Simulation summary

PET-MAD-S 1.6 (machine-learned potential) gives ZrN (zirconium nitride) (space group No. 194) (-1% biaxial strain in the (11-20) plane) (remark: without LO-TO splitting) a maximum zone-center phonon frequency (no LO-TO splitting) of 649 cm^-1.
SevenNet-0 (machine-learned potential) gives Mn$_3$NiCu$_2$Al$_6$ intermetallic (space group No. 10) (remark: without LO-TO splitting) a maximum zone-center phonon frequency (no LO-TO splitting) of 346 cm^-1.